(010)-oriented InAuZrTe3 surface [Cmcm], t_film = 14.9 Å | r²SCAN | surface energy 0.10 J/m²
(001)-oriented Pt6Cu5Sb surface [Immm], t_film = 11.9 Å | PET-OMat-S (machine-learned potential) | surface energy 1.83 J/m²
(100)-oriented HfNbN2 surface [Pbcm], t_film = 12.2 Å | HISS+SOC (remark: doubtful: it includes the strain energy of another functional's geometry) | surface energy 2.63 J/m²
AuCu4 [I4/mmm], (110) surface, 5.8 Å film | EAM (force field) | surface energy 1.39 J/m² [measured: Cu0.8Au0.2 (alloy): mean surface energy 1.16 J/m² (1123 K)]